Simulation summary

formula  system  functional  remark  result
ZnSe  substitutional iron on the zinc site (Fe(Zn))  DD-RSH-CAM  this method missed its lab check on levels  300 K emission peak width (FWHM) for capture of a CBM electron by the +1 charge state 0.31 eV
reaction CH3C(CH)C(CH2)CH2* + O* → CH3C(C)C(CH2)CH2* + OH* on the Ru(10-15) surface  -  harmonic transition-state theory on rev-vdW-DF2  this method missed its lab check on barriers  log10 of the forward rate constant in s⁻¹ at 200 °C, per site at unit coverages 3.6; log10 of the forward rate constant in s⁻¹ at 300 °C, per site at unit coverages 5.3; log10 of the forward rate constant in s⁻¹ at 400 °C, per site at unit coverages 6.4; log₁₀(k_−1/s⁻¹), reverse step, per site with θ = 1 for each reacting adsorbate, T = 300 °C 2.4
β-Si3N4(0001) with NH2 and NH coverages of 6.0 and 6.0 nm⁻²  etch step (*N)2SiF2 + MeOH(g) → (*N)SiF2(OCH3) + *NH (MeOH breaking the Si-N back bond; once the site has reacted with 1 HF; the site also has a dative bond to *NH2), simulation cell of 1.50 nm²  transition-state theory on HSE06-D3(BJ)//r2SCAN+rVV10  r2SCAN+rVV10 missed its lab check on barriers  log10(r/s⁻¹) for barrier crossing per vacant site from the gas at 1 Torr and 25 °C -24.1; log10(r/s⁻¹) for barrier crossing per vacant site from the gas at 1 Torr and 250 °C -13.7; log10(r/s⁻¹) for barrier crossing per vacant site from the gas at 1 Torr and 600 °C -8.0; log10 of the rate constant in s⁻¹ for passage from the adsorbed state through the TS at 25 °C -22.2; log10 of the rate constant in s⁻¹ for passage from the adsorbed state through the TS at 250 °C -8.2; log10 of the rate constant in s⁻¹ for passage from the adsorbed state through the TS at 600 °C -0.7
isolated neutral P–Sr atom pair  pair energy minus the sum of the isolated-atom energies, lowest state found  scalar-relativistic r2SCAN  not checked against measurements  interaction energy ΔE_int at 1.1 Å 79.37 eV; interaction energy ΔE_int at 1.2 Å 52.21 eV; interaction energy ΔE_int at 1.3 Å 34.30 eV; interaction energy ΔE_int at 1.4 Å 22.66 eV; interaction energy ΔE_int at 1.5 Å 15.09 eV; interaction energy ΔE_int at 1.6 Å 10.01 eV